Simulation summary

Calculations on Ga4Al3N7 (R3m) (on the lattice of Sc4Al3N7) with PET-OMat-S (machine-learned potential) (remark: without LO-TO splitting) yield a top optical phonon of 638 cm-1.